Calculated properties

According to DFT-r2SCAN, the (0001) surface of Ba3Ir2O9 [R-3m] has an ionization energy of 4.24 eV.
At the DFT-r2SCAN level, ordered Ta0.5Nb0.5O2 [I41, No. 80] (remark: no self-trapped carrier was found) shows a self-trapping energy EST for electrons of 0.00 eV.
At the DFT-r2SCAN level, Ca2CdSbP [Cmc21, No. 36] shows a net magnetic moment μ of 0.00 Bohr magnetons per atom.
At the DFT-r2SCAN level, Ir3Ge4 [C2/m, No. 12] shows a net magnetic moment μ of 0.00 Bohr magnetons per atom.
At the DFT-r2SCAN level, Cu2BeGeTe4 [I-4, No. 82] shows a V/N of 25.6 Å³ per atom.
At the r2SCAN+rVV10 level, Ge3As2P [C2/m] shows a compression modulus of 35 GPa.
According to DFT-r2SCAN, Th3Co2Si3 [Cmcm, No. 63] has a ρ of 9.14 g/cm³, an E_compound − E_competing phases of 38 meV atom⁻¹, a crystal binding energy relative to isolated atoms of 5.82 eV atom⁻¹ and a DOS at EF of 0.75 per eV per atom.
According to r2SCAN+rVV10, Rb2Zn3GeP4 [C222, No. 21] has a net magnetic moment μ of 0.00 Bohr magnetons per atom.
According to r2SCAN+U, spinel cobalt manganite (remark: the magnetic order is undecided) has a net magnetic moment μ of 0.00 Bohr magnetons per atom. Experiment gives CoMn2O4 (spinel) a saturation moment per atom of 0.014 μB (4 K).
At the RPBE level, the (1 1 0) facet of Heusler Ni2MnSn shows a RPBE-calculated oxygen adsorption energy ΔE_O* of 0.05 eV.
At the DFT-r2SCAN level, the (11-26) surface of ErTi2Fe9 [R-3m] shows a γ_surf of 2.26 J m⁻².
According to r2SCAN+rVV10, V3GeC [Cmcm, No. 63] has a compression modulus of 217 GPa.
At the DFT-r2SCAN level, Ti2CN [R-3m, No. 166] shows a V/N of 9.8 Å³ per atom.
At the r2SCAN+rVV10 level, Rh4Sn5 [P-4c2] shows a ρ of 9.51 g/cm³, an E_compound − E_competing phases of 35 meV atom⁻¹, a crystal binding energy relative to isolated atoms of 4.97 eV atom⁻¹ and a DOS at EF of 0.15 per eV per atom.
According to DFT-r2SCAN, Fe3Rh4Si [I4/mmm, No. 139] has a compression modulus of 220 GPa.
At the the study of adsorption in HSE06 (starting from r2SCAN's structures) level, the (10-10) surface of Hf5ZrN6 [P3m1] shows a DFT-HSE06 adsorption energy of atomic nitrogen of -0.96 eV.
At the DFT-HSE06 level, wurtzite MgTe [P63mc] shows a theoretical band gap of 3.31 eV. When it is measured, the band gap is 3.49 eV (β, wurtzite, direct).
At the DFT-r2SCAN level, the (2 1 1) facet of ZrCo4Al [F-43m, No. 216] shows a γ_surf of 2.30 J m⁻².
At the r2SCAN+rVV10 level, SrAs2P [C2/m, No. 12] shows a V/N of 24.0 Å³ per atom.
According to G0W0 from r2SCAN, Ba2MgO3 [C2/c, No. 15] has a theoretical Eg,dir − Eg (G0W0, no excitonic effects) of 0.00 eV.
According to r2SCAN+rVV10, the (100) surface of Ru2TaGe [I4/mmm] has a work function φ of 4.52 eV.
At the r2SCAN+rVV10 level, Bi4Sb2S9 [P21/m] shows a compression modulus of 35 GPa.
At the DFT-r2SCAN level, Sm2GaTe [R-3m, No. 166] shows a ρ of 7.09 g/cm³, an E_compound − E_competing phases of 76 meV atom⁻¹ and a DOS at EF of 0.46 per eV per atom.
According to DFT-HSE06, ZnMnGeO4 [R-3, No. 148] has a theoretical Eg^dir of 3.23 eV, a ρ of 4.36 g/cm³ and an E_compound − E_competing phases of -12 meV atom⁻¹.
According to DFT-r2SCAN, the (1 0 0) facet of CuNi2O4 [Fd-3m, No. 227] has a γ_surf of 0.99 J m⁻².
At the DFT-r2SCAN level, Ba2Zn6Ge3 [P-62m, No. 189] shows a rigidity modulus of 33 GPa and a Young's modulus of 82 GPa.
According to DFT-r2SCAN, Mn6Rh5Ga [Cmmm, No. 65] has a rigidity modulus of 89 GPa and a Young's modulus of 226 GPa.
At the DFT-r2SCAN level, the (0 1 1) facet of Sr2GaN [Cmcm, No. 63] shows a γ_surf of 0.49 J m⁻².
According to DFT-HSE06, BeCdSi2P4 [I-4] has a lowest E_f (antisite pair) of -0.14 eV.
According to DFT-r2SCAN, the (1 0 0) facet of Nb4N5 [I4/m, No. 87] has a γ_surf of 1.73 J m⁻².
At the DFT-r2SCAN level, Sr2SiTe2Se2 [P21/m, No. 11] shows an E_f of -1.41 eV atom⁻¹.
According to DFT (LDA), ZrZn3 [P63/mmc, No. 194] has an E_f of -0.32 eV atom⁻¹.